| crystal | symmetry | system | method | third-order force as a percentage of the second-order force for classical thermal displacements | Γ_4ph as a percentage of Γ_total for heat-carrying phonons | coherence contribution to lattice thermal conductivity in percent |
|---|---|---|---|---|---|---|
| MgHgS2 | Cm | at 300 K | r2SCAN meta-GGA | 25 | 29 | 10 |
| double perovskite Sr2InSbO6 | - | temperature: 300 K | r2SCAN meta-GGA | 15 | 10 | 12 |
| MgInGaSe4 | I-4 | at 600 K | r²SCAN+rVV10 | 27 | 14 | 4 |
| Nd2Fe2O3Se2 | I4/mmm, No. 139 | temperature: 300 K | r2SCAN meta-GGA | 19 | 16 | 4 |
| ordered Ba3Sb0.5P1.5 | P2_1/m, No. 11 | temperature: 300 K | r²SCAN+rVV10 | 20 | 6 | 17 |
| CuInSeS | Cc, No. 9 | temperature: 300 K | r2SCAN meta-GGA | 23 | 17 | 1 |
| Y2(CN2)3 | C2/m, No. 12 | temperature: 300 K | r2SCAN meta-GGA | 14 | 11 | 3 |
| GdTaO4 | P2/c, No. 13 | temperature: 300 K | r2SCAN meta-GGA | 14 | 4 | 4 |
| La3BeScS7 | P6_3, No. 173 | temperature: 600 K | r2SCAN meta-GGA | 24 | 10 | 27 |
| Cs2Pb2O3 | I213 | at 300 K | r²SCAN+rVV10 | 24 | 13 | 17 |
| Sr2AlRuO6 | Fm-3m, No. 225 | temperature: 600 K | r2SCAN meta-GGA | 22 | 26 | 21 |
| orthorhombic GeS2 | Fdd2 | at 600 K | r²SCAN+rVV10 | 22 | 44 | 44 |
| Ca2CuRuO6 | P21/c | at 300 K | r2SCAN meta-GGA | 18 | 9 | 13 |
| GaCrS3 | Pnma | at 600 K | r2SCAN meta-GGA | 23 | 10 | 2 |
| Ca2HfS4 | Cmmm, No. 65 | temperature: 300 K | r2SCAN meta-GGA | 19 | 5 | 3 |
| Sr2SbH | P4/nmm, No. 129 | temperature: 300 K | r²SCAN+rVV10 | 18 | 20 | 2 |
| TaMnRuSn | F-43m, No. 216 | temperature: 300 K | r2SCAN meta-GGA | 11 | 4 | 0.00 |
| orthorhombic-I ZrO2 | - | temperature: 600 K | r2SCAN meta-GGA | 18 | 5 | 17 |
| GdNiSb | F-43m, No. 216 | temperature: 300 K | r2SCAN meta-GGA | 14 | 9 | 1 |
| Ge2ON2 | Cmc2_1, No. 36 | temperature: 600 K | r2SCAN meta-GGA | 19 | 13 | 2 |
| Ba3YRhO6 | R-3c, No. 167 | temperature: 600 K | r2SCAN meta-GGA | 22 | 8 | 15 |
| CaZrO3 | Cmcm | at 600 K | r2SCAN meta-GGA | 20 | 22 | 19 |
| Rh2Al9 | P2_1/c, No. 14 | temperature: 600 K | r2SCAN meta-GGA | 24 | 18 | 34 |
| Ac2NI2Cl | Ibam, No. 72 | temperature: 600 K | r²SCAN+rVV10 | 22 | 13 | 17 |